According to r2SCAN, the point defect S(Si) in 4H-carborundum (4H polytype, charge +2, C3v symmetry, local vibrational mode: the 3rd highest of 3, mostly of atoms other than the defect's S, in a phonon gap) has a mode KE fraction on one C at 1.80 Å from defect S (max. of 4 values) of 0.56, a fraction of the mode's kinetic energy on a C atom 1.80 Å from the defect's S atom (2nd largest fraction among 4 such atoms) of 0.10, a proportion of the vibrational mode's kinetic energy localised on the sulfur of the defect of 0.08, a squared amplitude of the normalised mass-weighted eigenvector on a C atom 1.80 Å from the defect S, 3rd largest of 4 such values of 0.03 and a mode KE fraction on one C at 1.80 Å from defect S (4th highest of 4 values) of 0.02.
According to r2SCAN, S(N)-V(Ga) in GaN (gallium mononitride) (charge -1, C1 but nearly Cs symmetry, local vibrational mode: the 3rd highest of 4, in a phonon gap) has a proportion of the vibrational mode's kinetic energy localised on the sulfur of the defect of 0.53, a mode kinetic energy fraction on the larger contributor of 2 nearby N atoms of 0.08, a kinetic energy fraction of the mode localized on the larger contributor of the 2 Ga neighbors at 2.26 Å from the defect S of 0.07, a lower of the kinetic energy distribution (KED) fractions for the 2 gallium atoms 2.26 Å from the defect's sulfur of 0.06, a mode KE fraction on one Ga (2.24 Å from defect S) of 0.05 and a mode kinetic energy fraction on the smaller contributor of 2 nearby N atoms of 0.03.